Task: estimate the rev-vdW-DF2 result for the reaction N2O* → NO* + N* on Ir(111) precovered with 1.9 (Cp) per nm² (1.61 nm² cell) (remark: the layer has a lower arrangement that the search missed; the barrier may be too high, as the path starts above the reactants' lowest state; counts from the reactant's rearranged layer; the top may be too high, as its layer is in a higher form than the reactant's).
Answer: r‡(N–N), breaking bond 1.74 Å, imaginary frequency of the transition state (magnitude, rigid slab) 47 cm^-1, net Bader charge on the adsorbate in the activated complex -0.75 e and ΔZPE‡ (forward) -0.03 eV